First-principles data

zinc-blende SiGe (#216), H-Sn pair (H_i–Sn_Ge), an ordered alloy, charge 0, spin 1/2, about C3v symmetry, nucleus: H with 1 Si at 1.56 Å, part of the defect, 4.41 Å from the atom with the most spin by HSE06 (remark: this charge is never the stable one; sensitive to the k-mesh) → spin-up minus spin-down electron count in the atom's Voronoi cell 0.064 electrons, s contribution to the site's PAW-sphere spin magnetisation 0.033 electrons
interstitial Ir in amorphous Si2N2O, charge state q = -1, electron chemical potential at midgap, average over the cells' most stable sites by PBEsol on r²SCAN geometries (remark: not checked against measurements; a learned potential made the glass; the guest binds to a flaw of the glass in some cells) → heat of solution relative to bulk Ir 2.12 eV, E_sol vs. isolated Ir atom -6.26 eV
zinc-blende-type AlN alloyed with Ga and Y at cation fractions of 16.7% and 16.7%, respectively, 0 GPa, Al32Ga8Y8N48 quasirandom supercell, single configuration by PBEsol (remark: not checked against measurements) → lattice parameter a 4.533 Å
bixbyite In2O3 (Ia-3), Te on O's site, net spin 1 μB at charge +5 and 0 μB at charge +4 by DD-r²SCAN + one-dimensional multiphonon theory with HSE06 coupling (remark: one charge is never the lowest (negative U); it has rearranged away from the named sites; an unsure charge correction; from an extrapolated curve; other routes probably dominate; depends on where the coupling is taken; such values missed their lab check badly, and real capture can be far faster) → direct MPE electron capture cross section at room temperature (initial charge +5) 3.2e-20 cm²
a-InGaO (In:Ga = 2:1), In atom (bonded to 6 O; 3.84 Å from the defect) at an O vacancy (charge 0; the missing O was bonded to 2 In and 1 Ga; nearest metals Ga at 1.6 Å, In at 1.9 Å, In at 2.6 Å, Ga at 3.1 Å and In at 3.6 Å) by HSE06 on r²SCAN geometries (remark: such values missed their lab check, which had only other elements; a learned potential made the glass) → ¹¹⁵In NQCC (C_Q) -251 MHz
trigonal Ni2Al3 (#164), Si incorporated on the Ni sublattice (Si_Ni), rich limits from the elemental reference phases or the onset of spontaneous vacancy formation, neglecting secondary compound phases by r²SCAN (remark: not checked against measurements) → Si impurity formation energy in the Ni-rich limit, referenced to bulk Si 1.73 eV, Si impurity formation energy in the Al-rich limit, referenced to bulk Si 0.13 eV
HfS2 (P-3m1) with V on 2.08% of the Hf sites (3.1×10²⁰ cm⁻³), bulk layered crystal, periodic array of neutral dopants, at the undoped r2SCAN+rVV10 lattice, no spin-orbit coupling by TASK on r²SCAN+rVV10 geometries (remark: not checked against measurements) → magnetic moment per impurity atom 1 μB, V local moment 1.25 μB, magnetic moment on the atoms neighboring V -0.23 μB
HZO (#7), Cr incorporated on the Hf sublattice (Cr_Hf), polar orthorhombic phase, Hf and Zr in alternate (001) planes, charge -2, spin 2, about C1 symmetry, nucleus: Cr with 5 O at 2.05 to 2.28 Å, part of the defect and with the most spin by HSE06 (remark: not checked against measurements) → ⁵³Cr quadrupole coupling constant 22.7 MHz, quadrupole asymmetry parameter 0.58
reaction Al(CH3CH(CH2)CH3)2(iPr-amd)* → Al(CH3CH(CH2)CH3)2* + iPr-amd* on Al/Cu-terminated η2-CuAl(001) (axes b < c < a), iPr-amd: N,N'-diisopropylacetamidinate by RPBE//rev-vdW-DF2 (remark: no saddle, as the path falls straight to the products; the top lies below the separated reactants or products) → apparent activation energy along the proposed path, relative to the reactant in the gas phase 1.11 eV
a shorted capacitor of polar (Pca21) Hf0.5Zr0.5O2 (001) between Ti-ended TiN(111) electrodes, 8 cation planes thick, ordered alloy, rock-salt TiN strained to fit the film, single domain, polarization counted from cubic fluorite, with Sn in place of all the outermost cations at its top interface, polarized toward the top interface by r²SCAN+rVV10 (remark: not checked against measurements) → average out-of-plane polar cation–anion displacement in the bulk 0.29 Å
bare Pt(111), ordered monolayer of the phosphonic acid C4H11O3P (R-PO(OH)2 → RPO3H* + ½ H2, R = butyl), 3.75 molecules per nm², 1 per cell by rev-vdW-DF2 → number of gauche defects in the chains 0 per cell, average number of bonds anchoring the adsorbate to the surface 2 per molecule, mean molecule–substrate oxygen–platinum bond distance 2.17 Å
hexagonal hafnium diboride (#191), vacancy-mediated migration of Zn, substitutional on the Hf site, paired with V_Hf by RPBE on r²SCAN geometries (remark: not checked against measurements; an upper bound; activation energies built on it missed their lab check) → migration energy in the (001) plane 4.71 eV, upper bound on the 3D migration barrier 8.50 eV, E_saddle,max (solute hops) − E_min (solute–vacancy pair) 0.05 eV
MoOI4* → MoOI3* + I* on the Mo/Si-terminated (110) surface of tetragonal MoSi2 by harmonic transition-state theory on RPBE//rev-vdW-DF2 → log10(k_1/s⁻¹), forward step, T = 200 °C 10.9, log10(k_1/s⁻¹), forward step, T = 300 °C 11.2, log10(k_1/s⁻¹), forward step, T = 400 °C 11.4, log10 of the reverse rate coefficient in s⁻¹ per surface site at 300 °C, for unit coverages of the reacting species 4.8, log10 of the fraction of gas-phase collisions with the surface that lead to reaction at 300 °C 0.0
cassiterite (tin dioxide), N interstitial defect (N_i), in the lowest-energy configuration along its migration path by HSE06 (remark: a rival form or path lies close; not checked against measurements) → relaxation volume ΔV_rel of the +1 charge state, Fermi energy at the valence band edge 9.3 Å^3, Ω_rel for q = +1 with E_F at the conduction-band minimum 18.2 Å^3
AsH3 adsorbed on hydroxylated bixbyite Y2O3(111), with 3.1 bridging OH per nm², coverage 0.52 per nm², intact by HSE06-D3//r²SCAN+rVV10 (remark: not checked against measurements) → electronic adsorption energy ΔE_ads, exothermic negative -0.58 eV
MoN (Pnma), Ir on N's site, rich limits set by the pure elements or spontaneous vacancies, ignoring other compounds by PBEsol on r²SCAN geometries (remark: not checked against measurements; the perfect host can distort, which makes this less sure) → Ir impurity formation energy in the Mo-rich limit, referenced to bulk Ir 5.58 eV, Ir impurity formation energy in the N-rich limit, referenced to bulk Ir 6.65 eV
reaction Cu(acac)2(g) → Cu(s) + 15/8 CH3CCH(g) + 2 CH2CO(g) + 3/8 CO2(g) + 5/4 H2O(g), acac: acetylacetonate by ωB97M-V with measured sublimation enthalpies (remark: this method missed its lab check) → enthalpy of reaction at 298 K 5.22 eV
hexagonal tungsten carbide (#187), diffusion of interstitial N, N displacing C from its lattice site at rest, fast-direction diffusivity, near-isotropic by RPBE + harmonic transition-state theory on rescaled r²SCAN geometries and vibrations (remark: not checked against measurements; a lower path may have been missed; most of the impurity would be trapped at vacancies, so a measured diffusivity would be lower) → log10 of the diffusion coefficient in m²/s at 100 °C -38.0, log10 of the diffusion coefficient in m²/s at 400 °C -23.5, log10 of the diffusion coefficient in m²/s at 800 °C -16.7, Arrhenius activation energy E_a of diffusion at 400 °C 2.42 eV, common logarithm of the diffusion frequency factor D₀ in m²/s at 400 °C -5.4
pristine Cu2O (111) facet, surface Cu atom (bonded to O, and to N of the adsorbate; 0.4 Å below the adsorbate-free surface's top heavy atom) beside reacted SiH3(NiPr2) (split into C6H16NSi (on Cu and O) and H (on Cu)), coverage = 0.81/nm2 by PBEsol ΔSCF on r²SCAN+rVV10 geometries (remark: its lab check passed, but had no case like this; another termination may be more stable; the surface is metastable, as it has a lower form; includes a rearrangement of the slab; other products may be lower; less sure for a transition metal in a compound) → Cu 2p3/2 core-level shift with respect to the substrate line 0.47 eV
ordinary Si-Si bond close to the interface of SiO2 with Si0.75Ge0.25(001) coherently strained to Si, 1.5 Å into the Si0.75Ge0.25 from interface 1, total charge 0, reaction: Si-Si + H2 → Si-H + H-Si by HSE06 (remark: one path at one site in one model; not checked against measurements) → activation energy of the forward reaction 1.12 eV, reverse reaction barrier 1.44 eV, energy difference between final and initial states, E_f − E_i -0.32 eV
OH-terminated α-Al2O3(1-102) with terminal and bridging OH densities of 4.1 and 4.1 nm⁻², respectively, surface Al atom (bonded to 5 O, and to O of the adsorbate; 1.7 Å below the adsorbate-free surface's top heavy atom) beside intact adsorbed acetic acid, coverage = 0.82/nm2 by r²SCAN ΔSCF on r²SCAN+rVV10 geometries (remark: its calibration, in a metal, may not carry over; a bond of the surface opens) → Al 2p3/2 BE (vs. E_vac of the adsorbate-free surface, one-point calibration to experiment) 78.93 eV
a-Al2O3 on a-SiO2, Al atom (bonded to 4 O at 1.73 to 1.85 Å; 2.3 Å from the defect's centre; 3.6 Å into the amorphous Al2O3 from the interface) at an O vacancy (charge 0; 5.2 Å into the amorphous Al2O3 from the interface) in a stack by HSE06 ΔSCF (remark: atoms' shifts narrowly missed their lab check; one small model of the interface; the frozen core made Al's shifts 12% off in test molecules) → ΔBE(Al 2p) vs. the interior mean of defect-free amorphous Al2O3 0.02 eV
amorphous HfO2 with 6.7 OH per nm², C atom (in a molecule with no bond to the surface; bonded to H and 2 C; one of 2 alike) of intact adsorbed pyrrole, coverage 0.84 per nm² by r²SCAN ΔSCF on r²SCAN+rVV10 geometries (remark: its lab check passed, but had no case like this; one small patch, and a learned potential made the glass) → C 1s BE (vs. E_vac of the adsorbate-free surface, one-point calibration to experiment) 289.08 eV
pristine GaN (10-10) facet, Al atom (in CH3Al; bonded to C, and to 2 N and Ga of the surface) of reacted AlMe3 (split into CH3Al (on Ga and N) and 2 × CH3 (on Ga)), coverage = 1.01/nm2 by PBEsol ΔSCF on r²SCAN+rVV10 geometries (remark: not checked against measurements; other products may be lower) → Al 2p3/2 chemical shift referenced to Al bonded to 3 C in trimethylaluminum (TMA) vapor -0.20 eV
gallium phosphide, As incorporated on the Ga sublattice (As_Ga), charge -1, spin 1/2, about C3v symmetry, nucleus: P with 4 Ga at 2.35 to 2.36 Å, 5.39 Å from the atom with the most spin, mean of 3 alike by PBEsol on HSE06 geometries (remark: a mean over unlike nuclei or directions; the isotropic part lacks core polarization; in a test radical the isotropic part was over 25% off the all-electron value) → ³¹P Fermi contact hyperfine constant 57.1 MHz, ³¹P anisotropic hyperfine coupling constant b (A∥ = a + 2b) 2.76 MHz
the reaction (CH3)2NNH2* → N(CH3)2* + NH2* on Mo(110) precovered with 5.3 I per nm², 1.12 nm² cell by RPBE//rev-vdW-DF2 (remark: the barrier may be too high, as the path starts above the reactants' lowest state; the layer rearranges into a higher form than its reference, and a lower one may exist) → coverage-induced shift of the transition-state energy from its clean-surface value, both relative to the gas phase 1.76 eV
amorphous In-Ga-Zn oxide (In:Ga:Zn = 1:1:4), H atom (neighbours Zn at 1.65 Å (which has 3 O), Zn at 1.66 Å (3 O); nearest O at 2.94 and 2.99 Å) at an O vacancy holding one H (charge +1; as H on metal; the missing O was bonded to 1 In and 2 Zn; nearest metals Zn at 1.7 Å, Zn at 1.7 Å, Zn at 2.8 Å, In at 3.0 Å and In at 3.3 Å) by HSE06 on r²SCAN geometries (remark: such values missed their lab check, which had only other elements; a learned potential made the glass; includes a lasting rearrangement of the glass) → C_Q(²H) -0.048 MHz, η (EFG) 0.89
O vacancy plus H close to the interface between monoclinic-phase HfO2(001) and amorphous SiO2, 0.7 Å from interface 1 in m-HfO2 by r²SCAN (remark: one site in one model; the passivant doesn't stay bonded at the defect; its depth differs with its charge; this method missed its lab check) → equilibrium O-H bond length, charge state +3 0.969 Å, ω_e of the O-H stretch, charge state +3 3667 1/cm, anharmonic O-H stretch vibration wavenumber, q = +3 3458 1/cm, harmonic O-D stretch wavenumber at charge state +3 2669 1/cm, anharmonic O–D stretching-mode wavenumber (q = +3) 2559 1/cm
SiC (P63mc), V on Si's site at the Si core of the Frank partial of vacancy type, 4H polytype, Burgers vector 1/4[0001], line along ⟨11-20⟩, fault plane (0001), lowest core structure found, one defect per 12.3 Å of line by r²SCAN → V nearest-neighbour distance at the dislocation core (q = 0) 1.91 Å, net atomic charge of V at the dislocation core from Löwdin population analysis, charge state 0 1.02 e, m_Hirshfeld(V) at the dislocation core, q = 0 1.01 μB, distance of the lowest-energy site from the dislocation core centre, charge state 0 1.6 Å, percentage excess in Voronoi volume, in the pristine core, at its preferred site in charge state 0 11.2 %
orthorhombic nickel monosilicide (#62), suspended (100)-oriented film, 1.28 nm in thickness,, 20-atomic-layer slab, Si-terminated on both sides, unrelaxed spacing of 0.87 Å to the subsurface Ni layer, ordered Cl adlayer of 5.4 atoms/nm² on the top surface by RPBE on rescaled r²SCAN geometries → electronic density of states D(E_F) per atom of the conducting material 0.423 states/(eV atom)
borophosphosilicate glass (BPSG) with 3 B and 2 P atoms per 14 Si atoms (Si28B6P4O75 cell), reaction B-O + H2S → B-SH + H-O of one molecule with one B-O bond, mean of representative bonds, n = 3 by r²SCAN+rVV10 (remark: this method missed its lab check on reaction energies; the glass is a bond-switching model; at some sites the attacked bond doesn't fully break) → reaction energy relative to the gas-phase molecule and the pristine glass (negative = exothermic) 0.87 eV
cubic carbon (#227), Se at a substitutional site (Se_C), spin magnetic moments of 1 and 0 μB in charge states -1 and -2, respectively, metastable in charge state -1 by DD-r²SCAN → ε(-/2-) − E_v 5.11 eV, E_c − ε(-/2-) 0.48 eV